Crystal  Symmetry  Case  Method  Result
La6As2SbBi3  C2/m  -  PET-MAD-S 1.6 (machine-learned potential)  formation enthalpy -1.48 eV per atom
HfTi3C3Si  R3m  +1% uniaxial strain along [0001]  hybrid DFT (HSE06)  density of states within about 0.2 eV of the Fermi energy 0.259 states/eV per atom; strain energy 1.247 meV/atom; σ_uniaxial (tensile > 0) 3.265 GPa